1,3-dimethylimidazol-2-ylidene adsorbed on bare Co(0001), coverage 1.19 per nm², intact | rev-vdW-DF2 | shortest adsorbate–surface C–Co distance: 1.95 Å